Simulation summary

crystal, symmetry, system, theory, remark, work function [eV]
Ba2Al(010) surface, "C2/m, no. 12", 9.1-Å-thick slab, MS-B86bl, doubtful: a label or description may not fit the structure that was computed, 2.10